DFT results

According to r2SCAN, an In atom (with a share of the trapped electrons; neighbours O at 2.06, 2.18 and 2.19 Å; nearest metal Zn at 2.63 Å; 1.86 Å from the defect) at an O vacancy (charge 0; the missing O was bonded to 1 In and 3 Zn; nearest metals Zn at 1.8 Å, In at 1.9 Å, Zn at 2.3 Å and Zn at 2.7 Å) in low-density non-crystalline InGaZnO4 (mass density 5.24 g/cm³) (remark: a learned potential made the glass) has an increase in s-electron count within the atomic sphere relative to the same atom without the defect of 0.15.
According to r2SCAN+rVV10, a single Mo atom adsorbed on a pseudomorphic Ir bilayer on Ru(0001) (remark: not checked against measurements; the program warned about an electronic state; the added element's arrangement is assumed) has an Ea for hopping along the fast-diffusion direction of 0.630 eV.
At the r2SCAN level, B trapped at a vacancy of Ta in TaC [Fm-3m] (B next to 3 C) (remark: rough, from a coarse k-mesh) shows a relaxation volume of -2.0 Å^3.
At the ωB97M-V/C-PCM//B3LYP-D4 level, the aqueous cleavage of the Si-Si bond of Si(OSiH3)(SiH3)(OH)-SiH3 (a cluster model of silicon with oxygen) by water (3 further explicit waters, in pure water, an alternative to the lowest path found, associative path) (remark: this method missed its lab check) shows a Gibbs free energy of activation ΔG‡ at 25 °C for the greatest climb from the reactants or any previously reached minimum of 100.4 kJ mol⁻¹.
According to ωB97M-V//r2SCAN+rVV10, an inhibitor layer of diethyl disulfide (bound by Et2S2 → Et2S2*) on a-HfO2 (6.7 OH/nm²) (slab cell with a surface area of 1.19 nm²) (remark: r2SCAN+rVV10 missed its lab check on layers' densities and losses; one more molecule would fit; one patch of a glass that a learned potential made; this layer may not form) has a saturation density of molecules, until sites are exhausted or further molecules bind over 0.5 eV more weakly than the first of 0.8 molecules per nm².
According to RPBE//r2SCAN+rVV10, the etch step (*Si)2(*SiH)SiF + HF(g) + HF(g) → (*Si)(*SiH)SiF2 + *SiH + HF(g) (HF breaking the Si-Si back bond, with a second HF as the proton's relay) on Si(100)-(2×1), with one H on each dimer atom (1.18 nm² cell) (remark: not checked against measurements) has a ΔEco-ads of the two molecules prior to reaction (negative means binding) of -0.21 eV, an energy of reaction between the separated reactants and the separated products of -0.33 eV, a reaction energy from the separated reactants to the adsorbed products, before desorption of -0.35 eV and a desorption energy of the gaseous reaction product of 0.02 eV.
At the transition-state theory on CCSD(T)//PBE0-D3(BJ) level, the gas-phase reaction Zn(nPr)Cl → ZnHCl + propene (remark: not checked against measurements) shows a log10 of the high-pressure-limit rate constant in s⁻¹ at 200 °C of -10.0, a log10 of the high-pressure-limit rate constant in s⁻¹ at 300 °C of -5.9 and a log10 of the high-pressure-limit rate constant in s⁻¹ at 400 °C of -3.0.
At the B3LYP-D4/C-PCM level, the transition state in the aqueous oxidation of the Si-Si bond of SiH(GeH3)2-SiH3 (a cluster model of SiGe) by H2O2 (3 further explicit waters, etchant at 1 mol/L, one-step oxidation; at this point: 2 Si-O bonds form, Si-Si breaks, O-O breaks and 4 H transfers) shows a Si-Si bond distance (bond to the leaving group) of 2.449 Å, a modulus of the imaginary frequency ωi of 490 cm^-1, a bond-forming Si–O distance of 2.568 Å and an angle between the incoming and leaving groups at the reaction center of 43 deg.
At the ωB97M-V/C-PCM//B3LYP-D4 with no outer waters and a literature proton hydration energy level, the acid–base equilibrium [Ga(NH3)(H2O)5]³⁺ ⇌ H⁺ + [Ga(NH3)(OH)(H2O)4]²⁺ in aqueous medium (remark: the same calculation in ωB97M-V/SMD missed its lab check) shows a dissociation constant (pKa, 25 °C) of -10.7.
According to PBE0-D3(BJ)//ωB97X-D3(BJ), gaseous Nb(NH2)3 (name: triamidoniobium) (remark: not checked against measurements) has an ionisation energy (vertical) of 6.51 eV and an IP_ad of 5.73 eV.
According to rev-vdW-DF2, BiPh3 adsorbed on bare Cu(111) (coverage 0.67 per nm², intact) (remark: the same calculation in r2SCAN+rVV10 missed its lab check; at best metastable, as a reacted form is lower in r2SCAN+rVV10) has a binding energy to the surface (negative if bound) of -1.42 eV.
At the r2SCAN with semicore states level, an O atom (bonded to 2 In and 1 Ga at 1.81 to 2.13 Å) in amorphous indium gallium zinc oxide with an atomic ratio of In:Ga:Zn = 10:1:1 (no defects, quench #1) (remark: such values missed their lab check; a learned potential made the glass) shows an electric quadrupole coupling constant C_Q of the O-17 nucleus of 4.74 MHz.